SiClF3 adsorbed on Si/Ti-terminated Ti5Si3(0001)
functional: RPBE//rev-vdW-DF2
remark: the same calculation in rev-vdW-DF2 missed its lab check; its magnetic state may differ from rev-vdW-DF2's; the program warned about an electronic state; some starts fell apart, so it may be short-lived
adsorption energy (negative values indicate binding): -0.80 eV
formation energy referenced to gas-phase HF, SiH₄, HCl and H₂: -4.96 eV

H2S adsorbed on α-cristobalite SiO2(101) with 2.4 OSiMe3 and 2.4 OH per nm², coverage 0.61 per nm², intact
functional: CCSD(T)-corrected RPA+rSE//r2SCAN+rVV10
remark: not checked against measurements; one of several forms of this termination
E_ads (negative for stable adsorption): -0.42 eV

CH₂F₂ adsorbate on a bare m-ZrO₂(1̄11) slab, molecular adsorption, coverage 0.75 nm⁻²
functional: r2SCAN+rVV10
remark: not checked against measurements
E_ads (negative for stable adsorption): -0.84 eV

NH₂ adsorbed on H-terminated Ge(100)-(2×1) with one H per dimer atom, molecular adsorption, coverage 0.78 nm⁻²
functional: r2SCAN+rVV10
remark: not checked against measurements; at best metastable, as a reacted form is lower in r2SCAN+rVV10; a bond of the surface opens
E_ads (negative for stable adsorption): -1.28 eV

H₂O(ads) on RuAl(100) with Al termination
functional: rev-vdW-DF2
remark: this method missed its lab check
adsorption energy (negative values indicate binding): -0.60 eV

BCl₃ adsorbed on θ-TaN(0001) whose next N layer is fully replaced by NH, molecular adsorption, coverage 1.12 nm⁻²
functional: vdW-DF2
remark: not checked against measurements; an idealized termination; a bond of the surface opens
E_ads (negative for stable adsorption): -0.30 eV

AlH₂(CH₃) adsorbed on the Al-terminated θ-CuAl₂(001) surface
functional: rev-vdW-DF2
remark: this method missed its lab check
adsorption energy (negative values indicate binding): -1.89 eV
ΔE_f (vs. Al(s), CH₄(g), H₂(g)): -0.30 eV

SiH₂Cl₂(ads) on NbSi₂(101̄2) with Si termination
functional: rev-vdW-DF2
remark: this method missed its lab check; some starts fell apart, so it may be short-lived
adsorption energy (negative values indicate binding): -0.94 eV
formation energy relative to HCl(g), SiH₄(g) and H₂(g): -2.53 eV

SiH₂Cl₂ on Si-terminated CoSi₂(111) with 16.1 preadsorbed Si atoms per nm², supercell area of 1.12 nm²
functional: RPBE//rev-vdW-DF2
remark: the same calculation in rev-vdW-DF2 missed its lab check on clean surfaces
adsorption energy (negative values indicate binding): 0.19 eV
weakening of adsorption relative to the clean surface (positive if weaker): 0.00 eV

RuCp2 adsorbed on bare C54-TiSi2(001), molecular adsorption, coverage 0.64 nm⁻²
functional: r2SCAN+rVV10
remark: not checked against measurements; partly dissociated, with a bond stretched by over 18%; the thin slab distorts; the surface is metastable, as it has a lower form
E_ads (negative for stable adsorption): -2.24 eV

TiCl4 adsorbed on amorphous InGaZnO4 with 6.9 OH per nm², coverage 0.86 per nm², intact
functional: HSE06-D3//r2SCAN+rVV10
remark: not checked against measurements; one small patch, and a learned potential made the glass; the surface is metastable, as it has a lower form; a bond of the surface opens
E_ads (negative for stable adsorption): -2.52 eV

MoO₂F₂ on B/Mo(110) at an B precoverage of 23.2 atoms/nm², supercell area of 1.12 nm²
functional: RPBE//rev-vdW-DF2
remark: the same calculation in rev-vdW-DF2 missed its lab check on clean surfaces
adsorption energy (negative values indicate binding): 0.21 eV